{"compound": "ThHfZr₄Ge₂O₁₆", "space_group": "P2", "system": "temperature: 300", "method": "DFT-r2SCAN", "lattice thermal conductivity along c at 300 K by the Boltzmann equation in r2SCAN [W/(m K)]": 1.76}
{"compound": "Al₃SbTe₃", "space_group": "Amm2", "system": "temperature: 300", "method": "r2SCAN+rVV10", "lattice thermal conductivity along c at 300 K by the Boltzmann equation in r2SCAN [W/(m K)]": 2.01}
{"compound": "HfSnO4", "space_group": "P-421m", "system": "temperature: 300", "method": "DFT-r2SCAN", "lattice thermal conductivity along c at 300 K by the Boltzmann equation in r2SCAN [W/(m K)]": 25.54}
{"compound": "SiB4O8", "space_group": "Pba2", "system": "temperature: 300", "method": "DFT-r2SCAN", "lattice thermal conductivity along c at 300 K by the Boltzmann equation in r2SCAN [W/(m K)]": 46.85}
{"compound": "BaPtO₃ (barium platinate)", "space_group": "Pnma", "system": "temperature: 300", "method": "DFT-r2SCAN", "lattice thermal conductivity along c at 300 K by the Boltzmann equation in r2SCAN [W/(m K)]": 2.71}
{"compound": "Mg₂PbAs₂", "space_group": "P-3m1", "system": "temperature: 300", "method": "r2SCAN+rVV10", "lattice thermal conductivity along c at 300 K by the Boltzmann equation in r2SCAN [W/(m K)]": 1.11}
{"compound": "GeAsTe₃", "space_group": "R-3", "system": "temperature: 300", "method": "r2SCAN+rVV10", "lattice thermal conductivity along c at 300 K by the Boltzmann equation in r2SCAN [W/(m K)]": 0.58}
{"compound": "YBO₃ (yttrium borate)", "space_group": "R-3c", "system": "temperature: 300", "method": "DFT-r2SCAN", "lattice thermal conductivity along c at 300 K by the Boltzmann equation in r2SCAN [W/(m K)]": 6.46}
{"compound": "In₂SbP", "space_group": "I-42d", "system": "temperature: 300", "method": "DFT-r2SCAN", "lattice thermal conductivity along c at 300 K by the Boltzmann equation in r2SCAN [W/(m K)]": 13.41}
{"compound": "Tm₂TeS₂", "space_group": "Immm", "system": "temperature: 300", "method": "r2SCAN+rVV10", "lattice thermal conductivity along c at 300 K by the Boltzmann equation in r2SCAN [W/(m K)]": 2.59}
{"compound": "LuAlTeO₆", "space_group": "P312", "system": "temperature: 300", "method": "DFT-r2SCAN", "lattice thermal conductivity along c at 300 K by the Boltzmann equation in r2SCAN [W/(m K)]": 11.48}
{"compound": "Mg2CdCl6", "space_group": "P-31m", "system": "temperature: 300", "method": "r2SCAN+rVV10", "lattice thermal conductivity along c at 300 K by the Boltzmann equation in r2SCAN [W/(m K)]": 0.85}
{"compound": "CuBe₃BS₅", "space_group": "C222₁", "system": "temperature: 300", "method": "DFT-r2SCAN", "lattice thermal conductivity along c at 300 K by the Boltzmann equation in r2SCAN [W/(m K)]": 20.76}
{"compound": "HgAsP", "space_group": "Pna2₁", "system": "temperature: 300", "method": "DFT-r2SCAN", "lattice thermal conductivity along c at 300 K by the Boltzmann equation in r2SCAN [W/(m K)]": 1.33}
{"compound": "ZrSnO₄", "space_group": "Cmmm", "system": "temperature: 300", "method": "DFT-r2SCAN", "lattice thermal conductivity along c at 300 K by the Boltzmann equation in r2SCAN [W/(m K)]": 39.35}
{"compound": "Ga3Al5O12", "space_group": "Cm", "system": "temperature: 300", "method": "DFT-r2SCAN", "lattice thermal conductivity along c at 300 K by the Boltzmann equation in r2SCAN [W/(m K)]": 17.67}
{"compound": "MgZn2N2", "space_group": "P-3m1", "method": "DFT-r2SCAN", "lattice thermal conductivity along c at 300 K by the Boltzmann equation in r2SCAN [W/(m K)]": 3.77}
{"compound": "half-Heusler LiAlGe", "system": "temperature: 300", "method": "DFT-r2SCAN", "lattice thermal conductivity along c at 300 K by the Boltzmann equation in r2SCAN [W/(m K)]": 18.78, "rise in the lattice thermal conductivity in r2SCAN at 300 K with one isotope of each element [%]": 5.5}
{"compound": "Ga4SnO8", "space_group": "C2/m", "system": "temperature: 300", "method": "DFT-r2SCAN", "lattice thermal conductivity along c at 300 K by the Boltzmann equation in r2SCAN [W/(m K)]": 11.71}
{"compound": "Y₃AlPo₆", "space_group": "Cmc2₁", "system": "temperature: 300", "method": "DFT-r2SCAN", "lattice thermal conductivity along c at 300 K by the Boltzmann equation in r2SCAN [W/(m K)]": 1.17}
{"compound": "CaAs2O6", "space_group": "P63/mcm", "system": "temperature: 300", "method": "DFT-r2SCAN", "lattice thermal conductivity along c at 300 K by the Boltzmann equation in r2SCAN [W/(m K)]": 8.33}
{"compound": "ZnAl₂GeN₄", "space_group": "P-42m", "system": "temperature: 300, grain: 20", "method": "DFT-r2SCAN", "lattice thermal conductivity along c at 300 K by the Boltzmann equation in r2SCAN [W/(m K)]": 75.62}
{"compound": "CuNb₃O₈", "space_group": "P1", "system": "temperature: 300", "method": "DFT-r2SCAN", "lattice thermal conductivity along c at 300 K by the Boltzmann equation in r2SCAN [W/(m K)]": 1.61}
{"compound": "ZnAl₄ON₄", "space_group": "R3m", "system": "temperature: 300, grain: 20", "method": "DFT-r2SCAN", "lattice thermal conductivity along c at 300 K by the Boltzmann equation in r2SCAN [W/(m K)]": 19.45}
{"compound": "CaPb₄Te₅", "space_group": "I4/m", "system": "temperature: 300", "method": "r2SCAN+rVV10", "lattice thermal conductivity along c at 300 K by the Boltzmann equation in r2SCAN [W/(m K)]": 1.69}
{"compound": "CaGeSeO₆", "space_group": "P-6c2", "system": "temperature: 300", "method": "DFT-r2SCAN", "lattice thermal conductivity along c at 300 K by the Boltzmann equation in r2SCAN [W/(m K)]": 7.51}
{"compound": "ScAlBr₄Cl₂", "space_group": "C2", "system": "temperature: 300", "method": "r2SCAN+rVV10", "lattice thermal conductivity along c at 300 K by the Boltzmann equation in r2SCAN [W/(m K)]": 0.87}
{"compound": "CsAlSb₄", "space_group": "Pnma", "system": "temperature: 300", "method": "r2SCAN+rVV10", "lattice thermal conductivity along c at 300 K by the Boltzmann equation in r2SCAN [W/(m K)]": 0.73}
{"compound": "Be₂GeO₄", "space_group": "I-4", "system": "temperature: 300", "method": "DFT-r2SCAN", "lattice thermal conductivity along c at 300 K by the Boltzmann equation in r2SCAN [W/(m K)]": 51.97, "rise in the lattice thermal conductivity in r2SCAN at 300 K with one isotope of each element [%]": 9.8}
{"compound": "BaSrBiI", "space_group": "R3m", "system": "temperature: 300", "method": "r2SCAN+rVV10", "lattice thermal conductivity along c at 300 K by the Boltzmann equation in r2SCAN [W/(m K)]": 0.78}
{"compound": "Al₄V₂O₁₁", "space_group": "P321", "system": "temperature: 300", "method": "r2SCAN+D4", "lattice thermal conductivity along c at 300 K by the Boltzmann equation in r2SCAN [W/(m K)]": 2.03}
{"compound": "chalcopyrite beryllium silicon nitride", "system": "temperature: 300, grain: 2", "method": "DFT-r2SCAN", "lattice thermal conductivity along c at 300 K by the Boltzmann equation in r2SCAN [W/(m K)]": 204.78}